At the PBEsol level, a (110)-oriented surface of orthorhombic PdZn₅ intermetallic (Amm2) (7.0 Å film) shows an average DOS within approximately ±0.2 eV of the Fermi level of 0.361 states/eV per atom.
According to r2SCAN, a (112̄0)-oriented surface of trigonal ZrHfCTe (P3̄m1) (5.2 Å film) has an average DOS within approximately ±0.2 eV of the Fermi level of 0.579 states/eV per atom.
According to LDA, cubic YPtPdIn intermetallic (F4̄3m) has an average DOS within approximately ±0.2 eV of the Fermi level of 0.481 states/eV per atom and an avg. Fermi velocity vF of 7.055 10⁵ m/s.
According to HISS, the (100) surface of RhGaO4 (I41md) (9.5 Å film) has an average DOS within approximately ±0.2 eV of the Fermi level of 0.372 states/eV per atom.
At the HSE06 level, a (010)-oriented surface of monoclinic Hf₂NiP (hafnium nickel phosphide) (P2₁/m) (5.3 Å film) shows an average DOS within approximately ±0.2 eV of the Fermi level of 0.744 states/eV per atom.
According to MVS, tetragonal ThNiSi (thorium nickel silicide) (I4₁md) has an average DOS within approximately ±0.2 eV of the Fermi level of 0.801 states/eV per atom.
According to N12, CsCuAs (C2/m) has an average DOS within approximately ±0.2 eV of the Fermi level of 0.702 states/eV per atom.
According to HSE12s, orthorhombic TaIr₅ intermetallic (Cmmm) has an average DOS within approximately ±0.2 eV of the Fermi level of 0.403 states/eV per atom.
At the HISS level, a (112̄0)-oriented surface of hexagonal Co₂PdNi intermetallic (P6̄m2) (5.1 Å film) (remark: doubtful: the cells may be in different spin or electronic states, so their differences needn't come from the stated change) shows an average DOS within approximately ±0.2 eV of the Fermi level of 0.164 states/eV per atom, a spin polarization around the Fermi energy of 54.00 % and a largest single-site spin moment (m_max) of 2.359 μB.
According to optB86b-vdW, a (010)-oriented surface of orthorhombic TaW₂Mo intermetallic (Imm2) (11.2 Å film) has an average DOS within approximately ±0.2 eV of the Fermi level of 0.658 states/eV per atom.
At the HSE06+D3(BJ) level, monoclinic GeSeTe (C2/m) shows an average DOS within approximately ±0.2 eV of the Fermi level of 0.174 states/eV per atom.
According to r2SCAN, VRuCoGa (F-43m) has an average DOS within approximately ±0.2 eV of the Fermi level of 0.580 states/eV per atom, an avg. Fermi velocity vF of 2.459 10⁵ m/s, a spin polarization around the Fermi energy of 91.65 % and a largest single-site spin moment (m_max) of 1.150 μB.
At the WC level, a (100)-oriented surface of tetragonal Mg₅Sc₃ intermetallic (I4/mmm) (12.6 Å film) shows an average DOS within approximately ±0.2 eV of the Fermi level of 1.154 states/eV per atom.
According to r2SCAN, hexagonal CoPt₅ intermetallic (P6̄2m) (remark: doubtful) has an average DOS within approximately ±0.2 eV of the Fermi level of 1.055 states/eV per atom and a spin polarization around the Fermi energy of -53.89 %.
At the HSE06 level, tetragonal Ru₄CuAl₅ intermetallic (P4/m) shows an average DOS within approximately ±0.2 eV of the Fermi level of 0.210 states/eV per atom.
At the PBEsol level, the (100) surface of BaCuGa3 (I4mm) (4.4 Å film) shows an average DOS within approximately ±0.2 eV of the Fermi level of 0.737 states/eV per atom.
At the r2SCAN+rVV10 level, a (101̄1)-oriented surface of rhombohedral Au₆CuSn₁₂ intermetallic (R3̄) (7.7 Å film) shows an average DOS within approximately ±0.2 eV of the Fermi level of 0.389 states/eV per atom.
According to LDA, a (010)-oriented surface of monoclinic Y₂Cu₂Ga intermetallic (C2/c) (10.8 Å film) has an average DOS within approximately ±0.2 eV of the Fermi level of 0.831 states/eV per atom.
At the HSE06 level, a (110)-oriented surface of monoclinic Ag₂Al intermetallic (C2/c) (8.2 Å film) (remark: doubtful: a label or description may not fit the structure that was computed) shows an average DOS within approximately ±0.2 eV of the Fermi level of 0.208 states/eV per atom.
At the optB88-vdW level, rhombohedral LaIrAs₂ (lanthanum iridium arsenide) (R3̄m) (remark: doubtful) shows an average DOS within approximately ±0.2 eV of the Fermi level of 0.084 states/eV per atom.
According to SCAN+rVV10, the (100) surface of Rh2CoSb (I4/mmm) (7.9 Å film) has an average DOS within approximately ±0.2 eV of the Fermi level of 0.591 states/eV per atom, a spin polarization around the Fermi energy of -6.53 % and a largest single-site spin moment (m_max) of 2.071 μB.
At the PBEsol level, the (010) surface of Sc5HfN6 (C2/m) (9.5 Å film) shows an average DOS within approximately ±0.2 eV of the Fermi level of 0.208 states/eV per atom.
At the r2SCAN level, the (0001) surface of Pd3Zn2Al2 (R-3m) (13.6 Å film) shows an average DOS within approximately ±0.2 eV of the Fermi level of 0.328 states/eV per atom.
At the r2SCAN level, Hf2ZrNbN4 (R-3m) shows an average DOS within approximately ±0.2 eV of the Fermi level of 0.333 states/eV per atom.
At the HSE12s level, the (001) surface of TiPdP (Pnma) (14.6 Å film) shows an average DOS within approximately ±0.2 eV of the Fermi level of 0.526 states/eV per atom.
According to HSE06, rhombohedral Y₄Ag₂InGa intermetallic (R3̄m) has an average DOS within approximately ±0.2 eV of the Fermi level of 0.489 states/eV per atom.
According to r2SCAN, a (110)-oriented surface of tetragonal Sc₃AuGa₂ intermetallic (P4/mmm) (4.8 Å film) (remark: doubtful) has an average DOS within approximately ±0.2 eV of the Fermi level of 1.048 states/eV per atom.
At the LDA level, a (111)-oriented surface of L12 Al₃Ti (Pm3̄m) (4.6 Å film) (remark: doubtful: the average over energy may be far from the value at the Fermi level itself, and can even change the other way) shows an average DOS within approximately ±0.2 eV of the Fermi level of 0.955 states/eV per atom.
At the PBEsol level, a (100)-oriented surface of tetragonal Mg₄RhNi intermetallic (I422) (6.2 Å film) (remark: doubtful) shows an average DOS within approximately ±0.2 eV of the Fermi level of 0.564 states/eV per atom.
At the PBEsol level, CaYPt4In2 (P-6m2) shows an average DOS within approximately ±0.2 eV of the Fermi level of 0.435 states/eV per atom, a shear modulus (VRH average) of 40.21 GPa, an aggregate Young's modulus Y (VRH) of 108.6 GPa, a C11 of 185.2 GPa, a C12 of 118.2 GPa and a C13 of 82.12 GPa.
According to r2SCAN, a (112̄0)-oriented surface of rhombohedral Mn₂AuN (manganese gold nitride) (R3̄m) (8.6 Å film) has an average DOS within approximately ±0.2 eV of the Fermi level of 0.507 states/eV per atom, a spin polarization around the Fermi energy of -24.24 % and a largest single-site spin moment (m_max) of 3.443 μB.
At the PBEsol level, a (101̄0)-oriented surface of rhombohedral PtNi₃ intermetallic (R3̄m) (6.0 Å film) shows an average DOS within approximately ±0.2 eV of the Fermi level of 1.718 states/eV per atom, a spin polarization around the Fermi energy of -70.41 % and a largest single-site spin moment (m_max) of 0.829 μB.